{"compound": "wurtzite GaN co-doped with Zn (25% of cation sites) and Hf (25% of cation sites)", "system": "stress-free, one quasi-random Ga24Zn12Hf12N48 cell", "method": "r2SCAN+rVV10", "density ρ [g/cm^3]": 7.411, "effective polar phonon frequency normal to the c axis [cm⁻¹]": 507, "effective polar phonon frequency for E ∥ c [cm⁻¹]": 394}
{"compound": "Al–Sc co-doped polar o-phase HfO₂ (Pca2_1) with Al on 6.25% and Sc on 6.25% of cation sites, compensated by vacancies on 3.12% of O sites", "system": "stress-free, one quasi-random Hf28Al2Sc2O62 cell", "method": "r2SCAN+rVV10", "density ρ [g/cm^3]": 9.706, "effective polar phonon frequency [cm⁻¹]": 241}
{"compound": "monoclinic (P21/c) ZrO2 with La on 6.25% of the cation sites, compensating vacancies on 1.56% of the O sites and uncompensated vacancies on 3.12% of the O sites", "system": "stress-free, one quasi-random Zr30La2O61 cell", "method": "r2SCAN+rVV10", "density ρ [g/cm^3]": 5.859, "effective polar phonon frequency [cm⁻¹]": 337}
{"compound": "polar orthorhombic (Pca21) HfO₂ with Bi on 6.25% of the cation sites and compensating vacancies on 1.56% of the O sites", "system": "stress-free, one quasi-random Hf30Bi2O63 cell", "method": "r2SCAN+rVV10", "density ρ [g/cm^3]": 10.460, "effective polar phonon frequency [cm⁻¹]": 301}
{"compound": "solid-state W₂Br₈S₂", "system": "molecular crystal, space group P21/c, 2 formula units per primitive cell", "method": "rev-vdW-DF2", "density ρ [g/cm^3]": 5.144, "cell edge length parallel to the unique axis [angstrom]": 5.960}
{"compound": "wurtzite GaN with La on 16.7% of the cation sites", "system": "(0001) film at +3% biaxial strain, one quasi-random Ga40La8N48 cell", "method": "r2SCAN+rVV10", "density ρ [g/cm^3]": 6.009, "effective polar phonon frequency normal to the c axis [cm⁻¹]": 425, "effective polar phonon frequency for E ∥ c [cm⁻¹]": 408}
{"compound": "Ti5Si3", "space_group": "P63/mcm", "system": "randomly placed Ti atoms on Si sites, 6.2 per 100 lattice sites, or 17% of the Si sites", "method": "PBEsol", "density ρ [g/cm^3]": 4.51, "relative volume difference from the pristine crystal with the same number of sites (uncertain by 0.5 percentage points or more) [%]": 1.9}
{"compound": "Y-doped wurtzite AlN with Y on 8.33% of cation sites, confined to alternate (0001) planes", "system": "stress-free, Al44Y4N48 cell", "method": "r2SCAN+rVV10", "density ρ [g/cm^3]": 3.516, "effective polar phonon frequency normal to the c axis [cm⁻¹]": 635, "effective polar phonon frequency for E ∥ c [cm⁻¹]": 578}